C40 molybdenum disilicide, Mn_{i}
functional: r²SCAN
nearest-neighbour Mn–Si distance, charge state -1: 2.07 angstrom
nearest-neighbour Mn–Si distance, charge state -2: 2.05 angstrom